We ran HSE on Fe on Si's site in 3C-SiC (space group F-43m) (in its lowest form at each charge) (remark: the spin is unsure; not checked against measurements) and found that its formation enthalpy change ΔHf of the defect (q = +1, EF = E_VBM) at -1.5% hydrostatic volumetric strain is 5 meV, its formation enthalpy change ΔHf of the defect (q = +1, EF = E_VBM) at +1.5% hydrostatic volumetric strain is -7 meV, its change in defect formation energy at -2% biaxial strain in the (001) plane, most favorable orientation, charge state +1, Fermi level at the VBM is 36 meV, its change in defect formation energy at +2% biaxial strain in the (001) plane, most favorable orientation, charge state +1, Fermi level at the VBM is 98 meV, its formation energy at -1% strain under [110] uniaxial stress relative to the unstrained crystal, charge state +1, energetically most favourable orientation, Fermi level at the valence band maximum is 58 meV and its formation energy at +1% strain under [110] uniaxial stress relative to the unstrained crystal, charge state +1, energetically most favourable orientation, Fermi level at the valence band maximum is 29 meV.